First-principles data

Calculations on the (001) surface of pyrite-type platinum(IV) oxide (film thickness 9.8 Å) with GGA-PBEsol (remark: doubtful: the gap is so narrow that the bands may be crossed or inverted) yield a theoretical smallest direct gap of 0.231 eV.
Calculations on the (100) surface of monoclinic Na₅InS₄ [P2₁/m, No. 11] (film thickness 13.4 Å) with GGA-PBEsol yield a surface energy of 0.41 J/m2.
With SevenNet-0 (machine-learned potential), we obtain for Au substituting for Cd in CdZnSi2P4 [I-4] (1 in 5) a substitution energy of 0.23 eV.
With GGA-PBEsol, we obtain for FrAgF5 [C2/m] a formation energy of -1.53 eV/atom.